Calculated properties

crystal  case  theory  remark  result
ordinary Si-Si bond near the interface between SiO2 and Si(001) (model 3)  1.6 Å into the Si from interface 1, total charge 0, reaction: Si-Si + NH3 → Si-NH2 + H-Si  RPBE  one path at one site in one model; more than one step, with one saddle converged; not checked against measurements  apparent activation energy relative to the separated neutral site and gas-phase NH3 3.43 eV
O vacancy near the interface of SiO2 on a Si0.5Ge0.5(001) layer strained to the Si lattice  0.9 Å into the Si0.5Ge0.5 from interface 1, total charge 0, reaction: among the atoms of Si-Si + NH3, a step that breaks N-H and forms Si-H  HSE06  one path at one site in one model; a more direct path may be much lower; not checked against measurements  apparent activation energy relative to the separated neutral site and gas-phase NH3 0.31 eV
intact Si–O bond close to the SiO2/polar-face GaN interface  1.3 Å into the amorphous SiO2 from interface 1, the Ga face, (0001), of GaN against SiO2, total charge 0, reaction: Si-O + NH3 → Si-NH2 + H-O  HSE06  one path at one site in one model; not checked against measurements  apparent activation energy relative to the separated neutral site and gas-phase NH3 2.07 eV; FS energy referenced to the separated reactants, neutral site and gas-phase NH3 -0.99 eV
a regular Si-N bond near the interface of nitrided SiO2 on the polar faces of 4H-SiC  0.3 Å into the amorphous SiO2 from interface 1, the Si face, (0001), of 4H-SiC against nitrided SiO2, total charge 0, reaction: Si-N + NH3 → Si-NH2 + H-N  RPBE  one path at one site in one model; more than one step, with one saddle converged; not checked against measurements  apparent activation energy relative to the separated neutral site and gas-phase NH3 3.86 eV